When HAsTeO$_5$ (#14) is calculated with HSE06, the computed E$_g$^dir is 4.97 eV, the bandgap calculated with spin–orbit coupling (SOC) is 4.87 eV and the computed min. direct gap (incl. SOC) is 4.90 eV.

When Fe2RhGe (F-43m) is calculated with r²SCAN, the colour parameter L* is 80, the colour parameter a* is 2, the CIE b* is 13 and the CIELAB chroma is 13.